ordered AlP₀.₂₅As₀.₂₅Sb₀.₅ (R3m, #160), neutral aluminum-on-antimony antisite defect (site 2 of 2), supercell size: 32 atoms, reference: pure elements; LDA (remark: doubtful: it includes the strain energy of another functional's geometry); defect formation energy: 2.04 eV
Ni2Cu4Al9 (P-3m1), neutral Ni interstitial, 45-atom cell, from the pure elements; BLYP (remark: doubtful: it includes the strain energy of another functional's geometry); defect formation energy: -0.58 eV
TiNiCu4Al2 (Pmmm), neutral Ni-on-Ti antisite, 32-atom cell, from the pure elements; PBEsol; defect formation energy: 0.11 eV
filled skutterudite ThFe₄P₁₂, neutral interstitial lithium, supercell size: 34 atoms, reference: pure elements; HSE06 (remark: doubtful: it includes the strain energy of another functional's geometry); defect formation energy: 2.00 eV
CsRbNa2Se2 (P4mm), neutral Rb vacancy, 24-atom cell, from the pure elements; PBEsol; defect formation energy: 2.71 eV
TaW₅Mo₄ (P4/mmm, #123), neutral molybdenum-on-tungsten antisite defect (site 3 of 3), supercell size: 40 atoms, reference: pure elements; r2SCAN+SOC (remark: doubtful: it includes the strain energy of another functional's geometry); defect formation energy: 0.03 eV
Ta₂V₃W (R-3m, #166), neutral vanadium monovacancy, supercell size: 24 atoms, reference: pure elements; HSE06 (remark: doubtful: it includes the strain energy of another functional's geometry); defect formation energy: 4.12 eV
Y₈PtGe₃Te₄ (R-3m, #166), neutral germanium monovacancy, supercell size: 32 atoms, reference: pure elements; PET-OMat-S (machine-learned potential); defect formation energy: 2.40 eV